PET-OMat-S (machine-learned potential) gives Ni2 Sn1 Ta2 (Cmmm, orthorhombic) (using the Zr2Ni2Sn cell parameters) a softest optical mode frequency at q = 0 (negative if unstable) of 53.35 cm-1.
hybrid DFT (HSE06) predicts that Ag5Al (P4/mmm) (-0.75% uniaxial strain along [100]) has a softest optical mode frequency at q = 0 (negative if unstable) of 56.77 cm-1.